Calculated properties

According to r2SCAN + Kubo-Greenwood on PBEsol geometries, randomly placed Ir vacancies in IrAl (Pm-3m) (11.8 per 100 lattice sites, or 24% of the Ir sites, atoms at rest, averaged over directions) (remark: not checked against measurements; spin-orbit coupling, which is left out, would probably raise it) has a ρ<sub>res</sub> of 130 μΩ cm and a residual resistivity per unit defect concentration of 11 μΩ cm per % of sites.

According to r2SCAN + Kubo-Greenwood on PBEsol geometries, tungsten atoms randomly occupying aluminum lattice sites in RuAl (Pm-3m, #221) (2.8 per 100 lattice sites, or 6% of the Al sites, atoms at rest, averaged over directions) (remark: not checked against measurements) has a ρ<sub>res</sub> of 13.4 μΩ cm and a residual resistivity per unit defect concentration of 4.7 μΩ cm per % of sites.

According to r2SCAN + Kubo-Greenwood on PBEsol geometries, chemical (antisite) disorder in NiSi<sub>2</sub> (Fm-3m, #225) (long-range order parameter 0.50, where 1 is ordered and 0 random, atoms at rest, averaged over directions) (remark: not checked against measurements; a cell changed shape, which a film might not allow; not fully relaxed) has a ρ<sub>res</sub> of 119 μΩ cm.

According to PBEsol + Kubo-Greenwood, random vacancies on the Ta sublattice of TaN (Fm-3m, #225) (2.9 per 100 lattice sites, or 6% of the Ta sites, atoms at rest, averaged over directions) (remark: not checked against measurements; over 15% unsure, as the sampled cells differ; may be somewhat high, as the method gives the perfect crystal a resistivity too; the perfect host distorts too; part may come from the host's own distortion) has a ρ<sub>res</sub> of 60.3 μΩ cm and a residual resistivity per unit defect concentration of 21 μΩ cm per % of sites.